DFT results

Al8Ru, (100) thin film, t_film ≈ 13 Å, surface ∥ parent {110}_cubic, outermost Al → Co / HSE06 / net spin moment: 0.47 μB per atom
Ca3STe2 [P-3m1], (11-20) surface, film thickness 4.3 Å / PBEsol / IP: 4.83 eV
PtRb3H5 [P4/mbm], Ga_Pt defect, 1 out of 4 / PBEsol (remark: doubtful: two programs disagree under PBEsol) / substitution energy E_sub: 2.22 eV
wolframite-type NbInO4, Lu_Nb defect, 12.5% Lu doping / HSE06 / calculated largest gap near E_F: 2.811 eV / calculated gap between the highest occupied and lowest unoccupied levels: 1.811 eV / net magnetic moment of the simulation cell (spin only): 2 Bohr magnetons / max. atomic spin moment m_s: 0.818 Bohr magnetons
Pb2CoTeO6 [C2/m], Ga substituting for Co, 1 in 4 / r2SCAN / cell parameter a: 9.778 Å / b-axis length: 5.661 Å / c: 5.721 Å / average distance from the dopant site to its 6 nearest neighbors: 2.029 Å / atomic volume change ΔΩ/Ω_0: -0.012 %
Co2Ge [P4/nmm], (001) surface, film thickness 5.8 Å / PBEsol / D(E) averaged from about 0.2 eV below to about 0.2 eV above E_F: 0.986 states/eV per atom / spin polarization P close to the Fermi level: -59.99 % / max. atomic spin moment m_s: 1.179 Bohr magnetons
Cs3K2NaP3H3 [R3] / HSE06 / V/N: 30.9 Å^3/atom
AsSe2, 2D sheet / HSE06 / IP: 5.41 eV
Sn2HfF8 [C2/m], sheet, 2 layers / HISS / calculated E_gap: 6.00 eV
Ag5Sr [F-43m], Y_Sr defect, 1 out of 4 / LAK / D(E) averaged from about 0.4 eV below to about 0.4 eV above E_F: 0.431 states/eV per atom
KRb2At3 [P-3m1], neutral V_Rb defect, supercell of 24 atoms / PBEsol (remark: doubtful: the moment doesn't fit the electron count, so bands are partly filled on this k-mesh) / calculated largest gap near E_F: 2.992 eV / calculated gap between the highest occupied and lowest unoccupied levels: 0.000 eV
ZrFe6Ge4 [R-3m], (0001) surface, film thickness 6.6 Å / r²SCAN+rVV10 (remark: not the ground state) / E_vac − E_F: 5.17 eV
ScCaSe2 [P4/mmm] / PBEsol (remark: without LO-TO splitting) / highest Γ-point phonon frequency: 266 cm^-1
Al5Pd2Ba [Immm], (100) surface, film thickness 10.4 Å / HSEsol (remark: doubtful: it includes the strain energy of another functional's geometry) / γ_surf: 1.29 J/m²
IrMnTiGe [F-43m], (110) surface, film thickness 8.4 Å / HISS / net spin moment: 0.50 μB per atom
Sn4Pd2Sb [R-3m] / HSE06 / D(E) averaged from about 0.4 eV below to about 0.4 eV above E_F: 0.386 states/eV per atom
HfTaNi6 [P-6m2], Pt substituting for Ni (site 1 of 2), 1 in 18 / PBEsol / D(E) averaged from about 0.4 eV below to about 0.4 eV above E_F: 0.460 states/eV per atom
Ag8Al7Sn [Cm], far pair / r2SCAN / D(E) averaged from about 0.4 eV below to about 0.4 eV above E_F: 0.270 states/eV per atom
ZrAgYS4 [Imma], Bi_S defect (next to 1 Ag, 2 Y and 1 Zr), 1 out of 16 / LDA (remark: doubtful: it includes the strain energy of another functional's geometry) / substitution energy E_sub: 3.85 eV
LaPTe [Pnma], (010) surface, film thickness 6.0 Å / PBEsol / γ_surf: 0.98 J/m²
fergusonite NbLuO4, Mn_Lu defect, 1 out of 4 / HSE06 / cell parameter a: 6.825 Å / b-axis length: 10.91 Å / c: 4.971 Å / average distance from the dopant site to its 8 nearest neighbors: 2.343 Å / atomic volume change ΔΩ/Ω_0: -1.693 %
HfGeSiN4 [Cm], neutral Si vacancy (4-fold site), 28-atom cell / AM05 (remark: doubtful: the moment doesn't fit the electron count, so bands are partly filled on this k-mesh) / net magnetic moment of the simulation cell (spin only): 3.161 Bohr magnetons / max. atomic spin moment m_s: 0.433 Bohr magnetons
Y2RuFe3 [P63/mmc] / PBEsol / cell parameter a: 5.034 Å / c: 8.548 Å
Al8PAs5Sb2 [Cm], neutral V_Al defect (site 5 of 8), supercell size: 32 atoms, reference: pure elements / r2SCAN (remark: doubtful) / ΔE_f: 3.08 eV